ωB97M-V/C-PCM//B3LYP-D4 run on aqueous cleavage of the Si-F bond of Si(OH)3-F by water (helped by F⁻), associative attack at 1 molar etchant, with 3 more water molecules included explicitly (remark: this method missed its lab check) finished: Gibbs energy of the reactant complex relative to the separated reactants (25 °C) = -4.8 kJ/mol, Gibbs energy of the first transition state relative to the separated reactants (Si-O forms, 25 °C) = 30.4 kJ/mol, Gibbs energy of the first intermediate relative to the separated reactants (adduct, 25 °C) = 26.2 kJ/mol, Gibbs energy of the second intermediate relative to the separated reactants (adduct, 25 °C) = 24.5 kJ/mol, Gibbs energy of the third transition state relative to the separated reactants (Si-F breaks and H transfer, 25 °C) = 52.5 kJ/mol, Gibbs energy of the product complex relative to the separated reactants (25 °C) = 18.9 kJ/mol
ωB97M-V/C-PCM//B3LYP-D4 run on aqueous cleavage of the Si-H bond of SiH(SiH3)2-H (a cluster model of silicon) by HF2⁻ with NH4⁺, 3 additional explicit water molecules, 1 M preassociated etchant, associative pathway (remark: this method missed its lab check) finished: Gibbs energy of the reactant complex relative to the separated reactants (25 °C) = 36.2 kJ/mol, Gibbs energy of the first transition state relative to the separated reactants (Si-F forms and 2 H transfers, 25 °C) = 81.7 kJ/mol, Gibbs energy of the intermediate relative to the separated reactants (adduct, 25 °C) = 75.0 kJ/mol, Gibbs energy of the second transition state relative to the separated reactants (Si-H breaks and H transfer, 25 °C) = 88.9 kJ/mol, Gibbs energy of the product complex relative to the separated reactants (25 °C) = -38.7 kJ/mol
r2SCAN-D4/SMD//B3LYP-D4 run on the aqueous cleavage of the Ge-O bond of Ge(OH)3-OH by HCl, 3 further explicit waters, etchant at 1 mol/L, its parts already together, associative path (remark: this method missed its lab check) finished: Gibbs energy of the reactant complex relative to the separated reactants (25 °C) = 7.7 kJ/mol, Gibbs energy of the first transition state relative to the separated reactants (Ge-Cl forms, 25 °C) = 22.5 kJ/mol, Gibbs energy of the first intermediate relative to the separated reactants (adduct, 25 °C) = 13.4 kJ/mol, Gibbs energy of the second intermediate relative to the separated reactants (adduct, 25 °C) = 5.1 kJ/mol, Gibbs energy of the third transition state relative to the separated reactants (Ge-O breaks, 25 °C) = 24.7 kJ/mol, Gibbs energy of the product complex relative to the separated reactants (25 °C) = 7.0 kJ/mol
ωB97M-V/SMD//B3LYP-D4 run on aqueous reaction Si(NHSiH3)2F-NHSiH3 + HF2⁻ (Si–N scission, SiN_x cluster model), associative attack at 1 molar etchant, with 3 more water molecules included explicitly (remark: this method missed its lab check) finished: Gibbs energy of the reactant complex relative to the separated reactants (25 °C) = 21.1 kJ/mol, Gibbs energy of the first transition state relative to the separated reactants (Si-F forms, 25 °C) = 37.5 kJ/mol, Gibbs energy of the first intermediate relative to the separated reactants (adduct, 25 °C) = 11.1 kJ/mol, Gibbs energy of the second transition state relative to the separated reactants (2 H transfers, 25 °C) = 29.6 kJ/mol, Gibbs energy of the second intermediate relative to the separated reactants (adduct, 25 °C) = -2.4 kJ/mol, Gibbs energy of the third transition state relative to the separated reactants (Si-N breaks, 25 °C) = 9.7 kJ/mol
r2SCAN-D4/SMD//B3LYP-D4 run on cleavage of the Ge-H bond in Ge(GeH3)2(OH)-H (Ge cluster model) by aqueous OH⁻, associative attack at 1 molar etchant, with 3 more water molecules included explicitly (remark: this method missed its lab check) finished: Gibbs energy of the reactant complex relative to the separated reactants (25 °C) = 6.9 kJ/mol, Gibbs energy of the first transition state relative to the separated reactants (Ge-O forms and H transfer, 25 °C) = 32.4 kJ/mol, Gibbs energy of the first intermediate relative to the separated reactants (adduct, 25 °C) = 28.3 kJ/mol, Gibbs energy of the second intermediate relative to the separated reactants (with the bond broken and a new group on the center, 25 °C) = 80.9 kJ/mol, Gibbs energy of the third transition state relative to the separated reactants (H transfer, 25 °C) = 74.9 kJ/mol, Gibbs energy of the product complex relative to the separated reactants (25 °C) = -16.7 kJ/mol
LC-ωPBE-D3(BJ)/SMD//B3LYP-D4 run on the aqueous cleavage of the Si-O bond of Si(OH)3-OH by HO2⁻ (keeping its O-O bond), 3 further explicit waters, etchant at 1 mol/L, associative path (remark: this method missed its lab check) finished: Gibbs energy of the reactant complex relative to the separated reactants (25 °C) = -6.9 kJ/mol, Gibbs energy of the first transition state relative to the separated reactants (Si-O forms, 25 °C) = 34.4 kJ/mol, Gibbs energy of the intermediate relative to the separated reactants (adduct, 25 °C) = 14.8 kJ/mol, Gibbs energy of the second transition state relative to the separated reactants (Si-O breaks and H transfer, 25 °C) = 52.1 kJ/mol, Gibbs energy of the product complex relative to the separated reactants (25 °C) = 5.9 kJ/mol
LC-ωPBE-D3(BJ)/SMD//B3LYP-D4 run on the aqueous cleavage of the Si-Si bond of SiHF-Si on an edge of a ten-atom cage cut from silicon and capped with H, as on a (100) face (a cluster model of silicon) by HF, 3 further explicit waters, etchant at 1 mol/L, associative path (remark: this method missed its lab check) finished: Gibbs energy of the reactant complex relative to the separated reactants (25 °C) = 27.4 kJ/mol, Gibbs energy of the first intermediate relative to the separated reactants (adduct, 25 °C) = 28.0 kJ/mol, Gibbs energy of the second transition state relative to the separated reactants (Si-Si breaks, 25 °C) = 87.0 kJ/mol, Gibbs energy of the second intermediate relative to the separated reactants (with the bond broken and a new group on the center, 25 °C) = 81.2 kJ/mol, Gibbs energy of the product complex relative to the separated reactants (25 °C) = -40.5 kJ/mol
ωB97M-V/SMD//B3LYP-D4 run on wet-etch step in which HF(aq) with HCl(aq) cleaves the Si-Si bond of Si(OH)3-SiH3 (cluster model of Si), 3 additional explicit water molecules, 1 M preassociated etchant, associative pathway (remark: this method missed its lab check) finished: Gibbs energy of the reactant complex relative to the separated reactants (25 °C) = 17.2 kJ/mol, Gibbs energy of the first transition state relative to the separated reactants (Si-F forms and H transfer, 25 °C) = 59.7 kJ/mol, Gibbs energy of the intermediate relative to the separated reactants (adduct, 25 °C) = 44.9 kJ/mol, Gibbs energy of the second transition state relative to the separated reactants (Si-Si breaks and 2 H transfers, 25 °C) = 89.3 kJ/mol, Gibbs energy of the product complex relative to the separated reactants (25 °C) = -121.7 kJ/mol
r2SCAN-D4/SMD//B3LYP-D4 run on Ge–Ge bond scission in the Ge model cluster GeH(GeH3)(OH)–GeH3 by F⁻(aq), adduct-free direct pathway, 1 M etchant, 3 added explicit waters (remark: this method missed its lab check) finished: Gibbs energy of the reactant complex relative to the separated reactants (25 °C) = 23.5 kJ/mol, Gibbs energy of the first transition state relative to the separated reactants (Ge-F forms and Ge-Ge breaks, 25 °C) = 112.9 kJ/mol, Gibbs energy of the intermediate relative to the separated reactants (with the bond broken and a new group on the center, 25 °C) = 104.3 kJ/mol, Gibbs energy of the second transition state relative to the separated reactants (H transfer, 25 °C) = 109.9 kJ/mol, Gibbs energy of the product complex relative to the separated reactants (25 °C) = 45.8 kJ/mol
PBE0-D3(BJ)/SMD//B3LYP-D4 run on aqueous cleavage of the B-O bond of [BF3-OH]⁻ by HF with H3O⁺, 3 extra explicit H2O, [preassociated etchant] = 1 M, direct route, no adduct (remark: this method missed its lab check) finished: Gibbs energy of the reactant complex relative to the separated reactants (25 °C) = -1.0 kJ/mol, Gibbs energy of the transition state relative to the separated reactants (B-F forms, B-O breaks and H transfer, 25 °C) = 88.3 kJ/mol, Gibbs energy of the product complex relative to the separated reactants (25 °C) = -22.8 kJ/mol
ωB97M-V/SMD//B3LYP-D4 run on wet-chemical scission of the organosilicate low-k model compound Si(CH3)3–OSiH3 at its Si–O bond by F⁻ plus NH4⁺ in aqueous medium, 3 additional explicit water molecules, 1 M preassociated etchant, associative pathway (remark: this method missed its lab check) finished: Gibbs energy of the reactant complex relative to the separated reactants (25 °C) = 31.7 kJ/mol, Gibbs energy of the first transition state relative to the separated reactants (Si-F forms, 25 °C) = 80.8 kJ/mol, Gibbs energy of the intermediate relative to the separated reactants (adduct, 25 °C) = 73.6 kJ/mol, Gibbs energy of the second transition state relative to the separated reactants (Si-O breaks, 25 °C) = 74.0 kJ/mol, Gibbs energy of the product complex relative to the separated reactants (25 °C) = 47.0 kJ/mol
PBE0-D3(BJ)/SMD//B3LYP-D4 run on wet-etch step in which aqueous F⁻ breaks the Ge-O bond of the GeO2 cluster model GeCl(OH)2-OGeH3, associative attack at 1 molar etchant, with 3 more water molecules included explicitly (remark: this method missed its lab check) finished: Gibbs energy of the reactant complex relative to the separated reactants (25 °C) = 13.3 kJ/mol, Gibbs energy of the first transition state relative to the separated reactants (Ge-F forms, 25 °C) = 27.5 kJ/mol, Gibbs energy of the first intermediate relative to the separated reactants (adduct, 25 °C) = -3.7 kJ/mol, Gibbs energy of the second transition state relative to the separated reactants (Ge-O forms, 25 °C) = 40.4 kJ/mol, Gibbs energy of the second intermediate relative to the separated reactants (adduct, 25 °C) = 29.7 kJ/mol, Gibbs energy of the third transition state relative to the separated reactants (2 H transfers, 25 °C) = 57.0 kJ/mol
ωB97M-V/C-PCM//B3LYP-D4 run on wet-etch step in which aqueous OH⁻ breaks the Si-Ge bond of the SiGe cluster model SiH2(OH)-GeH3, associative attack at 1 molar etchant, with 3 more water molecules included explicitly (remark: this method missed its lab check) finished: Gibbs energy of the reactant complex relative to the separated reactants (25 °C) = -19.2 kJ/mol, Gibbs energy of the first transition state relative to the separated reactants (Si-O forms, 25 °C) = 35.6 kJ/mol, Gibbs energy of the first intermediate relative to the separated reactants (adduct, 25 °C) = -5.1 kJ/mol, Gibbs energy of the second intermediate relative to the separated reactants (with the bond broken and a new group on the center, 25 °C) = -46.7 kJ/mol, Gibbs energy of the third transition state relative to the separated reactants (H transfer, 25 °C) = -28.3 kJ/mol, Gibbs energy of the product complex relative to the separated reactants (25 °C) = -94.0 kJ/mol
r2SCAN-D4/SMD//B3LYP-D4 run on Si–H bond scission by OH⁻(aq) in the SiGe model cluster Si(GeH3)(OH)2–H, associative attack at 1 molar etchant, with 3 more water molecules included explicitly (remark: this method missed its lab check) finished: Gibbs energy of the reactant complex relative to the separated reactants (25 °C) = -18.1 kJ/mol, Gibbs energy of the first transition state relative to the separated reactants (Si-O forms, 25 °C) = 32.2 kJ/mol, Gibbs energy of the intermediate relative to the separated reactants (adduct, 25 °C) = 2.0 kJ/mol, Gibbs energy of the second transition state relative to the separated reactants (Si-H breaks and H transfer, 25 °C) = 29.3 kJ/mol, Gibbs energy of the product complex relative to the separated reactants (25 °C) = -106.4 kJ/mol
r2SCAN-D4/SMD//B3LYP-D4 run on the aqueous cleavage of the Si-N bond of Si(NH2)-NH at a corner of the cage Si4(NH)6, whose other corners bear H (a cluster model of silicon nitride) by HF2⁻, 3 further explicit waters, etchant at 1 mol/L, associative path (remark: this method missed its lab check) finished: Gibbs energy of the reactant complex relative to the separated reactants (25 °C) = 13.4 kJ/mol, Gibbs energy of the first transition state relative to the separated reactants (Si-F forms, 25 °C) = 32.8 kJ/mol, Gibbs energy of the first intermediate relative to the separated reactants (adduct, 25 °C) = -23.4 kJ/mol, Gibbs energy of the second intermediate relative to the separated reactants (adduct, 25 °C) = -22.9 kJ/mol, Gibbs energy of the product complex relative to the separated reactants (25 °C) = -95.4 kJ/mol
ωB97M-V/SMD//B3LYP-D4 run on NH3-assisted hydrolysis of the Ge–Ge bond in the germanium cluster model GeH2(GeH3)-GeH3 in aqueous solution, adduct-free direct pathway, 1 M etchant, 3 added explicit waters (remark: this method missed its lab check) finished: Gibbs energy of the reactant complex relative to the separated reactants (25 °C) = 28.3 kJ/mol, Gibbs energy of the intermediate relative to the separated reactants (with the bond broken and a new group on the center, 25 °C) = 115.5 kJ/mol, Gibbs energy of the second transition state relative to the separated reactants (H transfer, 25 °C) = 145.1 kJ/mol, Gibbs energy of the product complex relative to the separated reactants (25 °C) = 41.1 kJ/mol